Calculated properties

| Crystal | Symmetry | Method | Wavelength of the dip in R(λ) [nm] | Reflectance at the local minimum of the reflection spectrum [%] |
|---|---|---|---|---|
| GaNi2Sc | Fm-3m, No. 225 | DFT (r2SCAN) | 420 | 36 |